- TlIr(SO<sub>4</sub>)<sub>2</sub> in P-3, #147: r2SCAN with spin–orbit coupling spin splitting of the valence band 0.00 meV, valence-band spin-splitting coefficient α 0.00 eV Å, conduction-band spin splitting 0.00 meV, spin-splitting parameter α of the conduction band 0.00 eV Å
- RbBiClF3 in C2/m: r2SCAN with spin–orbit coupling spin splitting of the valence band 0.00 meV, valence-band spin-splitting coefficient α 0.00 eV Å, conduction-band spin splitting 0.00 meV, spin-splitting parameter α of the conduction band 0.00 eV Å
- ZnH<sub>2</sub>Se<sub>2</sub>O<sub>8</sub> in P2<sub>1</sub>/c, #14: r2SCAN with spin–orbit coupling spin splitting of the valence band 0.00 meV, valence-band spin-splitting coefficient α 0.00 eV Å, conduction-band spin splitting 0.00 meV, spin-splitting parameter α of the conduction band 0.00 eV Å
- Nb<sub>3</sub>SeI<sub>3</sub>Br<sub>4</sub> in P3m1, #156: r2SCAN with spin–orbit coupling spin splitting of the valence band 15 meV, valence-band spin-splitting coefficient α 0.10 eV Å, conduction-band spin splitting 3 meV
- La<sub>11</sub>Y<sub>5</sub>O<sub>24</sub> in C2, #5: r2SCAN with spin–orbit coupling spin splitting of the valence band 0.00 meV, conduction-band spin splitting 0.00 meV
- K<sub>2</sub>Pt(CN)<sub>4</sub>Cl<sub>2</sub> in P2<sub>1</sub>/c, #14: r2SCAN with spin–orbit coupling spin splitting of the valence band 0.00 meV, valence-band spin-splitting coefficient α 0.00 eV Å, conduction-band spin splitting 0.00 meV, spin-splitting parameter α of the conduction band 0.00 eV Å
- Ba<sub>3</sub>UN<sub>4</sub> in Fmm2, #42: r2SCAN with spin–orbit coupling spin splitting of the valence band 0.00 meV, valence-band spin-splitting coefficient α 0.17 eV Å, conduction-band spin splitting 31 meV, spin-splitting parameter α of the conduction band 0.23 eV Å
- Ba3BN3 in P4/mmm: r2SCAN with spin–orbit coupling spin splitting of the valence band 0.00 meV, valence-band spin-splitting coefficient α 0.00 eV Å, conduction-band spin splitting 0.00 meV, spin-splitting parameter α of the conduction band 0.00 eV Å
- CuBeGaSe<sub>3</sub> in Cm, #8: r2SCAN with spin–orbit coupling spin splitting of the valence band 0.00 meV, conduction-band spin splitting 0.00 meV, spin-splitting parameter α of the conduction band 0.12 eV Å
- C<sub>8</sub>H<sub>18</sub>Cd<sub>2</sub>Cl<sub>4</sub>N<sub>2</sub>O<sub>6</sub> in P2<sub>1</sub>/c, #14: r2SCAN with spin–orbit coupling spin splitting of the valence band 0.00 meV, valence-band spin-splitting coefficient α 0.00 eV Å, conduction-band spin splitting 0.00 meV, spin-splitting parameter α of the conduction band 0.00 eV Å
- C<sub>13</sub>H<sub>12</sub>HgN<sub>8</sub> in P-1, #2: r2SCAN with spin–orbit coupling spin splitting of the valence band 0.00 meV, valence-band spin-splitting coefficient α 0.00 eV Å, conduction-band spin splitting 0.00 meV, spin-splitting parameter α of the conduction band 0.00 eV Å
- C<sub>17</sub>H<sub>17</sub>N<sub>3</sub>Zn in C2/c, #15: r2SCAN with spin–orbit coupling spin splitting of the valence band 0.00 meV, valence-band spin-splitting coefficient α 0.00 eV Å, conduction-band spin splitting 0.00 meV, spin-splitting parameter α of the conduction band 0.00 eV Å
- TlYCdCl6 in P-31c: r2SCAN with spin–orbit coupling spin splitting of the valence band 0.00 meV, valence-band spin-splitting coefficient α 0.00 eV Å, conduction-band spin splitting 0.00 meV, spin-splitting parameter α of the conduction band 0.00 eV Å
- Na<sub>3</sub>RuH<sub>7</sub> in P4<sub>2</sub>/mnm, #136: r2SCAN with spin–orbit coupling spin splitting of the valence band 0.00 meV, valence-band spin-splitting coefficient α 0.00 eV Å, conduction-band spin splitting 0.00 meV, spin-splitting parameter α of the conduction band 0.00 eV Å
- Y<sub>3</sub>AgSiS<sub>7</sub> in P6<sub>3</sub>, #173: r2SCAN with spin–orbit coupling spin splitting of the valence band 1 meV, conduction-band spin splitting 0.00 meV
- Ba<sub>2</sub>YHO<sub>3</sub> in P4/nmm, #129: r2SCAN with spin–orbit coupling spin splitting of the valence band 0.00 meV, valence-band spin-splitting coefficient α 0.00 eV Å, conduction-band spin splitting 0.00 meV, spin-splitting parameter α of the conduction band 0.00 eV Å